HSE06 on r2SCAN geometries gives 3C-SiC (F-43m) with B on 1.56% of the Si sites (7.6×10²⁰ cm⁻³) (periodic array of neutral dopants, at the undoped r2SCAN lattice, no spin-orbit coupling) (remark: this method missed its lab check) a calculated change in the band gap (undoped host with as many holes in jellium) of -0.006 eV, an optical effective mass (undoped host with as many holes in jellium) of 0.659 m_e and a unscreened plasma energy (undoped host with as many holes in jellium) of 1.26 eV.